Simulation summary

According to r2SCAN meta-GGA, the (100) surface of CoPt2Cu4 in Immm (5.3 Å film) has an average nearest-neighbor distance of 2.496 angstrom, a distance between the top and bottom atomic planes of the slab of 3.962 angstrom and a shortest nearest-neighbor distance of 2.449 angstrom.
According to r2SCAN meta-GGA, the (100) surface of Pb4STe3 in C2/m (7.3 Å film) has an average nearest-neighbor distance of 2.946 angstrom, a distance between the top and bottom atomic planes of the slab of 7.066 angstrom and a shortest nearest-neighbor distance of 2.846 angstrom.
According to r2SCAN meta-GGA, a (100)-oriented NiTaGe surface in Pnma (6.2-Å-thick slab) has an average nearest-neighbor distance of 2.413 angstrom, a distance between the top and bottom atomic planes of the slab of 5.932 angstrom and a shortest nearest-neighbor distance of 2.272 angstrom.
At the r2SCAN meta-GGA level, a (101)-oriented SnZr$_{2}$ surface in I4/mcm (6.6-Å-thick slab) shows an average nearest-neighbor distance of 2.917 angstrom, a distance between the top and bottom atomic planes of the slab of 5.031 angstrom and a shortest nearest-neighbor distance of 2.881 angstrom.
At the DFT (PBEsol) level, a thin (110)-oriented layer of Zn$_{4}$Cr (film thickness ~13 Å, {210}-oriented with respect to the parent cubic axes, Ag in place of the outermost Zn) shows an average nearest-neighbor distance of 2.633 angstrom, an out-of-plane distance between the outermost atoms of 11.78 angstrom and a first-neighbor distance from a substitutional site to the film's host atoms of 2.640 angstrom.
According to HSE06 hybrid DFT, a (100)-oriented SnFr$_{2}$I$_{4}$ surface in I4/mmm (12.3-Å-thick slab) has an average nearest-neighbor distance of 3.314 angstrom, a distance between the top and bottom atomic planes of the slab of 9.570 angstrom and a shortest nearest-neighbor distance of 2.951 angstrom.
According to rVV10, an atomically thin sheet of SnB$_{2}$O$_{3}$F$_{2}$ in P31m (1-layer slab) has an average nearest-neighbor distance of 1.516 angstrom, an out-of-plane distance between the outermost atoms of 3.129 angstrom and a lattice parameter along the a axis of 4.584 angstrom.
At the r2SCAN meta-GGA level, the (11-20) surface of Ba6IrPt in R-3 (11.4 Å film) shows an average nearest-neighbor distance of 2.983 angstrom, a distance between the top and bottom atomic planes of the slab of 10.36 angstrom and a shortest nearest-neighbor distance of 2.771 angstrom.
According to DFT (PBEsol), a (11-20)-oriented TlOsO$_{3}$ surface in R-3 (8.2-Å-thick slab) has an average nearest-neighbor distance of 2.000 angstrom, a distance between the top and bottom atomic planes of the slab of 8.815 angstrom and a shortest nearest-neighbor distance of 1.699 angstrom.
At the r2SCAN meta-GGA level, a (110)-oriented Al$_{3}$RhRu$_{3}$Ti surface in P4mm (4.2-Å-thick slab) shows an average nearest-neighbor distance of 2.527 angstrom, a distance between the top and bottom atomic planes of the slab of 2.180 angstrom and a shortest nearest-neighbor distance of 2.500 angstrom.
According to r2SCAN meta-GGA, a (100)-oriented Sc$_{5}$GeTe$_{5}$ surface in C2/m (6.0-Å-thick slab) has an average nearest-neighbor distance of 2.783 angstrom, a distance between the top and bottom atomic planes of the slab of 4.500 angstrom and a shortest nearest-neighbor distance of 2.628 angstrom.
According to HSE06 hybrid DFT, a (100)-oriented ZrLi$_{2}$O$_{3}$ surface in Cmmm (6.3-Å-thick slab) has an average nearest-neighbor distance of 1.984 angstrom, a distance between the top and bottom atomic planes of the slab of 4.352 angstrom and a shortest nearest-neighbor distance of 1.770 angstrom.